Simulation summary

Formula; System; Method; Remark; Initial-state O 1s binding-energy shift (relative to its element's mean in the defect-free film) [eV]; Initial-state O 1s binding-energy shift (relative to the same atom without the defect) [eV]
low-density amorphous structure of InGaZnO4 at 4.75 grams per cubic centimetre; "O atom (bonded to 1 In and 3 Zn; 3.31 Å from the defect) at interstitial H (charge -1; as H on metal; nearest metals Ga at 1.6 Å, In at 2.3 Å, Zn at 2.7 Å, Ga at 3.0 Å and Ga at 3.0 Å)"; r²SCAN; "not checked against measurements; a learned potential made the glass; usually not the lowest form at this charge; includes a lasting rearrangement of the glass; without the cell's charged background, about 0.2 eV higher per unit of positive charge; with the core hole its sign may differ"; -0.04; -0.21